First-principles data

Q: What does CCSD(T)//PBE0-D3(BJ) give for the gas-phase reaction BiMe2(NEtMe) → BiMe2 + NEtMe (remark: not checked against measurements)?
A: The BDE at 298 K is 186.6 kJ/mol.

Q: What does ωB97M-V//ωB97X-D3(BJ) give for the gas-phase dissociative electron attachment e⁻ + GaCl2(Me-amd) → GaCl(Me-amd)⁻ + Cl (Me-amd: N,N'-dimethylacetamidinato) (remark: not checked against measurements)?
A: The E_th (thermochemical, 0 K) is 2.62 eV.